LDA predicts that A15 Nb3Al (Pm-3n) has a density of states within about 0.4 eV of the Fermi level of 1.297 states/eV per atom.

r2SCAN+D3(BJ) predicts that a nanosheet of HfPt4S2Se8 (Cm) (1-layer slab) has an energy of formation of -0.56 eV/atom.

HSE06 gives substitutional O on the N site (O_N) in Co3GaN (R-3m) (1 in every 7 substituted) (remark: doubtful: the cells may be in different spin or electronic states, so their differences needn't come from the stated change) a net spin moment of the cell of 22.09 μB and a largest spin moment on one atom of 1.303 μB.

PET-OMat-S (machine-learned potential) predicts that substitutional Cu on the Zn site (Cu_Zn) (site 1 of 4) in HgMg3Te8Zn4 (P3m1) (1 in every 12 substituted) has a substitution energy of 1.04 eV.